Li2AcBSe4 in I-42m by HSE06 => computed bandgap 2.2 eV